DFT results

HSE gives monoclinic GaLaTeSe (space group Pm) (periodic 4/4 multilayer) a calculated band gap of 1.79 eV.